## CoMnTi₄ (space group Cmmm)
MACE-MPA-0 (machine-learned potential) results
volume: 14.3 Å³/atom

## oxygen (O) (space group P4₂/mnm)
DFT (LDA) results
volume: 14.9 Å³/atom

## GePb₄S₂Se₃ (space group R3m)
PET-OMat-S (machine-learned potential) results
volume: 27.5 Å³/atom

## IrNi₅ (space group P6̄2m), biaxially strained by -0.75% in the (0001) plane
DFT-PBEsol results
volume: 11.0 Å³/atom